With ωB97X-D3(BJ), we obtain for the transition state of the gas-phase protolysis SiH2INH2 + NH3 → SiH2(NH2)2 + HI (singlet path, step 2 of 2) a d(H–I) for the bond formed by the reaction of 1.73 Å and a Mayer bond order of the new H–I bond made by the reaction of 0.79.
Calculations on the SiH2IOH + H2O → SiH2(OH)2 + HI protolysis transition state in the gas phase (singlet path) with ωB97X-D3(BJ) yield a r_H–I (forming bond) of 2.22 Å and a Mayer bond order of the developing hydrogen–iodine bond of 0.27.
Calculations on RhClI2 + HI → RhI3 + HCl (gas-phase protonolysis) with ωB97X-D3(BJ) yield a R_H–I (reacting bond in reactant 2) of 1.61 Å and a H–I Mayer bond order in the second reactant (reacting bond) of 0.99.
Calculations on the exit-channel complex of the protolysis HfH2I2(g) + H2(g) → HfH3I(g) + HI(g) (singlet) with ωB97X-D3(BJ) yield a d(H–I) for the bond formed by the reaction of 1.62 Å and a Mayer bond order of the new H–I bond made by the reaction of 0.95.